Simulation summary

Sc₃Ir₄Zn (P4/mmm, no. 123) was studied in r2SCAN, where its density equals 12.76 g/cm³, its energy above competing phases equals 4 meV/atom, its cohesive energy equals 6.15 eV/atom and its states at Fermi level equals 0.26 per eV per atom. B3 BeSe was studied in r2SCAN, where its density equals 4.25 g/cm³ and its cohesive energy equals 4.10 eV/atom. In experiments on BeSe (F-43m), the density is 4.315 g/cm³ (sphalerite) and the cohesive energy is 725 kJ/mol (heats of formation). Within r2SCAN, Ta₃MnB₃ (Cmcm, no. 63) is found to have a density of 13.27 g/cm³, an energy above competing phases of 32 meV/atom, a cohesive energy of 7.25 eV/atom and a states at Fermi level of 0.29 per eV per atom. Tl₂BaTe₂ (P-3m1, no. 164) was studied in r2SCAN+rVV10, where its density equals 6.64 g/cm³, its energy above competing phases equals 50 meV/atom and its cohesive energy equals 3.39 eV/atom. Fe₄CoAl₂ (R-3m, no. 166) was studied in r2SCAN, where its density equals 6.66 g/cm³, its energy above competing phases equals 54 meV/atom, its cohesive energy equals 4.58 eV/atom and its states at Fermi level equals 0.53 per eV per atom. wurtzite LiBr (P6₃mc, no. 186) was studied in r2SCAN, where its density equals 2.88 g/cm³, its energy above competing phases equals -922 meV/atom and its cohesive energy equals 3.20 eV/atom. Experimentally, LiBr (Fm-3m) has a density of 3464 kg/m³ (298 K) and a cohesive energy of 622.48 kJ/mol (298.15 K, atomisation enthalpy at 298 K). CaCrF₅ (C2/c, no. 15) was studied in r2SCAN+U, where its density equals 3.14 g/cm³ and its energy above competing phases equals 7 meV/atom. Within r2SCAN, Nb6NiRh (Pm-3) is found to have a density of 8.95 g/cm³, an energy above competing phases of 33 meV/atom, a cohesive energy of 6.28 eV/atom and a states at Fermi level of 0.76 per eV per atom. Within r2SCAN, GaSiO3 (P-31m) is found to have a density of 4.22 g/cm³, an energy above competing phases of 234 meV/atom and a cohesive energy of 5.49 eV/atom. Within r2SCAN, alpha-GdB₃O₆ is found to have a density of 4.84 g/cm³, an energy above competing phases of 2 meV/atom and a cohesive energy of 6.91 eV/atom. SrAlSi₅O₂N₇ (P1, no. 1) was studied in r2SCAN+rVV10, where its density equals 3.30 g/cm³, its energy above competing phases equals 30 meV/atom and its cohesive energy equals 6.11 eV/atom. Na2SnTe4 (P21/c) was studied in r2SCAN, where its density equals 4.38 g/cm³, its energy above competing phases equals 46 meV/atom and its cohesive energy equals 2.63 eV/atom. Within r2SCAN, Sc4SbTe3 (P63/mmc) is found to have a density of 5.53 g/cm³, an energy above competing phases of -3 meV/atom, a cohesive energy of 4.49 eV/atom and a states at Fermi level of 0.49 per eV per atom. HfNiSi (Pnma) was studied in r2SCAN, where its density equals 10.18 g/cm³, its energy above competing phases equals -44 meV/atom, its cohesive energy equals 6.14 eV/atom and its states at Fermi level equals 0.12 per eV per atom. Within r2SCAN, hexagonal antiperovskite Ba3SbN (P63/mmc) is found to have a density of 5.46 g/cm³, an energy above competing phases of -123 meV/atom and a cohesive energy of 3.78 eV/atom. Ba2SrO3 (P-3m1) was studied in r2SCAN+rVV10, where its density equals 5.79 g/cm³, its energy above competing phases equals 20 meV/atom and its cohesive energy equals 5.37 eV/atom.